DFT results

Sr₂BiIrO₆ (space group P2₁/c); r²SCAN; states at the Fermi level per eV per atom of its element (Sr 4d) 0.030; states at the Fermi level per eV per atom of its element (Bi 6s) 0.035; states at the Fermi level per eV per atom of its element (Bi 6p) 0.056; states at the Fermi level per eV per atom of its element (Ir 5d) 1.32; states at the Fermi level per eV per atom of its element (O 2p) 0.17
BaCu₂Al₃ (space group P6/mmm); r²SCAN; states at the Fermi level per eV per atom of its element (Ba 5d) 0.42; states at the Fermi level per eV per atom of its element (Cu 3d) 0.079; states at the Fermi level per eV per atom of its element (Al 3p) 0.36
YHgTl (space group P3̄m1); r²SCAN; states at the Fermi level per eV per atom of its element (Y 4d) 0.32; states at the Fermi level per eV per atom of its element (Hg 5d) 0.010; states at the Fermi level per eV per atom of its element (Tl 6s) 0.020; states at the Fermi level per eV per atom of its element (Tl 6p) 0.10
Y₆CoS₄ (space group Cmcm); r²SCAN; states at the Fermi level per eV per atom of its element (Y 4d) 0.56; states at the Fermi level per eV per atom of its element (Co 3d) 0.41; states at the Fermi level per eV per atom of its element (S 3p) 0.066
NbMo₂Ge₆ (space group C222); r²SCAN; states at the Fermi level per eV per atom of its element (Nb 4d) 0.81; states at the Fermi level per eV per atom of its element (Mo 4d) 1.02; states at the Fermi level per eV per atom of its element (Ge 4s) 0.029; states at the Fermi level per eV per atom of its element (Ge 4p) 0.067
Sc₂Rh₃Si₅ (space group Ibam); r²SCAN; states at the Fermi level per eV per atom of its element (Sc 3d) 0.59; states at the Fermi level per eV per atom of its element (Rh 4d) 0.31; states at the Fermi level per eV per atom of its element (Si 3p) 0.23
Ti3CrIn2C2 (space group P3m1); r²SCAN; states at the Fermi level per eV per atom of its element (Ti 3d) 0.46; states at the Fermi level per eV per atom of its element (Cr 3d) 0.43; states at the Fermi level per eV per atom of its element (In 5s) 0.034; states at the Fermi level per eV per atom of its element (In 5p) 0.14; states at the Fermi level per eV per atom of its element (C 2p) 0.039
YCoNi (space group P6̄m2); r²SCAN; states at the Fermi level per eV per atom of its element (Y 4d) 0.18; states at the Fermi level per eV per atom of its element (Co 3d) 0.24; states at the Fermi level per eV per atom of its element (Ni 3d) 0.16
SrYIn (space group P4/nmm); r²SCAN; states at the Fermi level per eV per atom of its element (Sr 4d) 0.19; states at the Fermi level per eV per atom of its element (Y 4d) 0.51; states at the Fermi level per eV per atom of its element (In 5s) 0.008; states at the Fermi level per eV per atom of its element (In 5p) 0.54
Ca₅Ga₄ (space group C2/m); r²SCAN; states at the Fermi level per eV per atom of its element (Ca 3d) 0.39; states at the Fermi level per eV per atom of its element (Ga 4s) 0.018; states at the Fermi level per eV per atom of its element (Ga 4p) 0.72
Co₆GaB₂ (space group Immm); r²SCAN; states at the Fermi level per eV per atom of its element (Co 3d) 0.95; states at the Fermi level per eV per atom of its element (Ga 4s) 0.022; states at the Fermi level per eV per atom of its element (Ga 4p) 0.19; states at the Fermi level per eV per atom of its element (B 2p) 0.19
Rb7Mn12Sb12 (space group C2/m); r2SCAN+rVV10; states at the Fermi level per eV per atom of its element (Mn 3d) 0.054; states at the Fermi level per eV per atom of its element (Sb 5s) 0.001; states at the Fermi level per eV per atom of its element (Sb 5p) 0.086
LaNiCuAl5 (space group Imm2); r²SCAN; states at the Fermi level per eV per atom of its element (La 5d) 0.54; states at the Fermi level per eV per atom of its element (La 4f) 0.087; states at the Fermi level per eV per atom of its element (Ni 3d) 0.26; states at the Fermi level per eV per atom of its element (Cu 3d) 0.079; states at the Fermi level per eV per atom of its element (Al 3p) 0.21
Ba₂Pd₆GaSb (space group R3̄m); r²SCAN; states at the Fermi level per eV per atom of its element (Ba 5d) 0.073; states at the Fermi level per eV per atom of its element (Pd 4d) 0.14; states at the Fermi level per eV per atom of its element (Ga 4s) 0.002; states at the Fermi level per eV per atom of its element (Ga 4p) 0.081; states at the Fermi level per eV per atom of its element (Sb 5s) 0.002; states at the Fermi level per eV per atom of its element (Sb 5p) 0.34
Eu₃InP₃ (space group Pnma); r2SCAN+rVV10; states at the Fermi level per eV per atom of its element (Eu 5d) 0.069; states at the Fermi level per eV per atom of its element (Eu 4f) 0.40; states at the Fermi level per eV per atom of its element (In 5s) 0.008; states at the Fermi level per eV per atom of its element (In 5p) 0.020; states at the Fermi level per eV per atom of its element (P 3p) 0.038
Mg₃Pt₃Al (space group Cmmm); r²SCAN; states at the Fermi level per eV per atom of its element (Pt 5d) 0.20; states at the Fermi level per eV per atom of its element (Al 3p) 0.51
Ba2MgCu3As4 (space group P-4m2); r²SCAN; states at the Fermi level per eV per atom of its element (Ba 5d) 0.061; states at the Fermi level per eV per atom of its element (Cu 3d) 0.11; states at the Fermi level per eV per atom of its element (As 4s) 0.019; states at the Fermi level per eV per atom of its element (As 4p) 0.23
Ni₅RuPt₄ (space group P4/mmm); r²SCAN; states at the Fermi level per eV per atom of its element (Ni 3d) 1.07; states at the Fermi level per eV per atom of its element (Ru 4d) 1.18; states at the Fermi level per eV per atom of its element (Pt 5d) 0.53
AgAu₁₄Ge (space group Amm2); r²SCAN; states at the Fermi level per eV per atom of its element (Ag 4d) 0.066; states at the Fermi level per eV per atom of its element (Au 5d) 0.11; states at the Fermi level per eV per atom of its element (Ge 4s) 0.11; states at the Fermi level per eV per atom of its element (Ge 4p) 0.73
Li₃Sc₃SnGe₂ (space group P6̄2m); r²SCAN; states at the Fermi level per eV per atom of its element (Sc 3d) 0.26; states at the Fermi level per eV per atom of its element (Sn 5s) 0.001; states at the Fermi level per eV per atom of its element (Sn 5p) 0.094; states at the Fermi level per eV per atom of its element (Ge 4s) 0.002; states at the Fermi level per eV per atom of its element (Ge 4p) 0.053
Nb₄InC₂Se (space group P6̄m2); r²SCAN; states at the Fermi level per eV per atom of its element (Nb 4d) 0.59; states at the Fermi level per eV per atom of its element (In 5s) 0.053; states at the Fermi level per eV per atom of its element (In 5p) 0.15; states at the Fermi level per eV per atom of its element (C 2p) 0.082; states at the Fermi level per eV per atom of its element (Se 4p) 0.12
Ba3Pa2PuAs6 (space group C2/m); r2SCAN+rVV10; states at the Fermi level per eV per atom of its element (As 4p) 0.026
La₃Os (space group Pnma); r²SCAN; states at the Fermi level per eV per atom of its element (La 5d) 1.04; states at the Fermi level per eV per atom of its element (La 4f) 0.096; states at the Fermi level per eV per atom of its element (Os 5d) 0.41
La₃Ir₂Pt₂Si₄ (space group Immm); r²SCAN; states at the Fermi level per eV per atom of its element (La 5d) 0.86; states at the Fermi level per eV per atom of its element (La 4f) 0.095; states at the Fermi level per eV per atom of its element (Ir 5d) 0.26; states at the Fermi level per eV per atom of its element (Pt 5d) 0.28; states at the Fermi level per eV per atom of its element (Si 3p) 0.47
Nb₃V₂B₆ (space group Cmmm); r²SCAN; states at the Fermi level per eV per atom of its element (Nb 4d) 0.44; states at the Fermi level per eV per atom of its element (V 3d) 0.83; states at the Fermi level per eV per atom of its element (B 2p) 0.058
Y2PSe (space group I41/amd); r²SCAN; states at the Fermi level per eV per atom of its element (Y 4d) 0.53; states at the Fermi level per eV per atom of its element (P 3p) 0.074; states at the Fermi level per eV per atom of its element (Se 4p) 0.061
Sr12Ga6Sn (space group Im-3); r²SCAN; states at the Fermi level per eV per atom of its element (Sr 4d) 0.59; states at the Fermi level per eV per atom of its element (Ga 4s) 0.027; states at the Fermi level per eV per atom of its element (Ga 4p) 1.06; states at the Fermi level per eV per atom of its element (Sn 5s) 0.008; states at the Fermi level per eV per atom of its element (Sn 5p) 0.19
InIr₃Te₅ (space group P2/m); r²SCAN; states at the Fermi level per eV per atom of its element (In 5s) 0.008; states at the Fermi level per eV per atom of its element (In 5p) 0.13; states at the Fermi level per eV per atom of its element (Ir 5d) 0.27; states at the Fermi level per eV per atom of its element (Te 5s) 0.034; states at the Fermi level per eV per atom of its element (Te 5p) 0.16
Ti₃Cu₂Ga (space group P4/mmm); r²SCAN; states at the Fermi level per eV per atom of its element (Ti 3d) 0.89; states at the Fermi level per eV per atom of its element (Cu 3d) 0.13; states at the Fermi level per eV per atom of its element (Ga 4s) 0.015; states at the Fermi level per eV per atom of its element (Ga 4p) 0.12
SrHgSn (space group P6₃mc); r²SCAN; states at the Fermi level per eV per atom of its element (Sr 4d) 0.062; states at the Fermi level per eV per atom of its element (Hg 5d) 0.006; states at the Fermi level per eV per atom of its element (Sn 5s) 0.012; states at the Fermi level per eV per atom of its element (Sn 5p) 0.10
ScPtZn4 (space group Pmma); r²SCAN; states at the Fermi level per eV per atom of its element (Sc 3d) 0.89; states at the Fermi level per eV per atom of its element (Pt 5d) 0.18; states at the Fermi level per eV per atom of its element (Zn 3d) 0.008
Mg₃Ag₇In₂ (space group I4/mmm); r²SCAN; states at the Fermi level per eV per atom of its element (Ag 4d) 0.034; states at the Fermi level per eV per atom of its element (In 5s) 0.075; states at the Fermi level per eV per atom of its element (In 5p) 0.50